Computed values

BEEF-vdW predicts that Be2 N2 Zn1 (Immm) has a volume of 9.2 Å³ per atom.
PBE predicts that F3 Fe1 (Fd-3m) has a density of 2.62 g/cm³, an energy above competing phases of 29 meV/atom and a cohesive energy of 4.26 eV/atom. Experiment gives F3 Fe1 (D0_12, R-3c) a density of 3.52 g/cm³. Experiment gives F3 Fe1 (R-3c) a cohesive energy of 4.25 eV per atom (heats of formation).
r2SCAN gives LiAlO2 (P63mc) a density of 3.41 g/cm³, an energy above competing phases of 20 meV/atom and a cohesive energy of 5.66 eV/atom. Experimentally, LiAlO2 (γ, P41212) has a density of 2.55 g/cm³.
PBE+U gives Mn3 O5 (P-1) a density of 4.49 g/cm³.
r2SCAN gives As2 Ca3 F4 Mn2 (I4/mmm) a magnetic moment of 0.00 μB per atom.
HSEsol predicts that Au3 K1 S2 (P-3m1) has a formation energy of -0.45 eV per atom.
r²SCAN+U gives Cl4 F7 Rb7 V2 (I4/mmm) a magnetic moment of 0.00 μB per atom.
HSE06 gives F6 Pa1 Rb1 (P-31c) a calculated band gap of 6.91 eV.
r²SCAN+U predicts that Cd1 Cr1 F6 (R-3) has a largest atomic moment of 1.64 μB, a magnetisation of 0.22 T and a lead of parallel spins over the best other order of 0.0 meV per magnetic atom.
r²SCAN+rVV10 gives Na1 O6 Rh1 Si2 (C2/c) a magnetic moment of 0.00 μB per atom.
r2SCAN gives Lu1 N2 Zr2 (R-3m) a density of 8.52 g/cm³, an energy above competing phases of 53 meV/atom, a cohesive energy of 6.66 eV/atom and a states at Fermi level of 0.52 per eV per atom.
r2SCAN gives CrNbVO6 (P42nm) a volume of 10.4 Å³ per atom.
r2SCAN predicts that Cs1 S3 Y1 Zn1 (Cmcm) has a calculated least direct gap of 3.16 eV.
r²SCAN+U gives Rb2VO(P2O7) (Pnma) a formation energy of -2.56 eV per atom.
GW (G0W0@r²SCAN) gives K2BaO2 (P-3m1) a calculated band gap of 4.09 eV.
r²SCAN+U gives BiFeTeO6 (P-31c) a magnetic moment of 0.00 μB per atom.
HSE06 predicts that RbAg2SbTe4 (I-42m) has a calculated least direct gap of 0.28 eV.
r2SCAN predicts that Hf2 O6 Ra1 Sr1 (Pmma) has a volume of 14.4 Å³ per atom.
r²SCAN+U+rVV10 predicts that Cl6 Re1 V1 (P-31c) has a volume of 22.8 Å³ per atom.
HSE06 gives Mn1 Na1 O2 (I41/amd) a calculated band gap of 3.49 eV.
HSEsol predicts that Ge2 Se6 Sn1 (Fdd2) has a calculated band gap of 2.53 eV.
r2SCAN gives Nb1 Os2 Re1 (P4/mmm) a magnetic moment of 0.00 μB per atom.
HSE06 gives As1 Au2 S2 (C2/m) a calculated band gap of 1.49 eV.
r2SCAN predicts that RhZnGe (P4/nmm) has a formation energy of -0.37 eV per atom.
HSE06 gives NaBiMn2O6 (R3) a calculated band gap of 2.40 eV.
r2SCAN predicts that Cr2 O5 (C2/c) has a formation energy of -1.86 eV per atom.
r2SCAN predicts that Ge2 Ir2 Rb1 (I4/mmm) has a shear modulus of 29 GPa and a Young's modulus of 71 GPa.
r2SCAN predicts that BaMn2Te3 (Cmcm) has a formation energy of -1.06 eV per atom.
r²SCAN+rVV10 predicts that Ba1 Mg2 Sb2 (I4/mmm) has a magnetic moment of 0.00 μB per atom.
r2SCAN gives Re6OsB3 (P63mc) a volume of 11.9 Å³ per atom.
PBE gives Na2 O7 W2 (C2/m) a density of 4.66 g/cm³, an energy above competing phases of 29 meV/atom and a cohesive energy of 5.87 eV/atom.
r2SCAN predicts that Na1 O6 Os1 Ra2 (Fm-3m) has a largest atomic moment of 0.45 μB, a magnetisation of 0.08 T, a size of the spin polarisation at Fermi level of 95 % and a lead of parallel spins over the best other order of 17 meV per magnetic atom.